[r2SCAN with HSE06 band edges] Mg2N2Sr (P-3m1, no. 164), Li atom occupying a Mg lattice site, growth conditions most conducive to defect formation (remark: further charges may be stable): formation energy with Fermi level in mid gap = 0.54 eV